We ran PET-OMAD-S (machine-learned potential) on trigonal Al2In2PSb3 in No. 156 and found that its atomic volume is 29.3 Å3/atom. We ran PET-MAD-S 1.6 (machine-learned potential) on CsRbCa2As2 in P4mm and found that its atomic volume is 36.1 Å3/atom.